Simulation summary

Formula & Functional & Band gap with the 4f electrons by r2SCAN+U [eV] \\
\hline
rock-salt europium monoxide & r²SCAN+U, with Eu²⁺ and U = 5 eV & 0.05 \\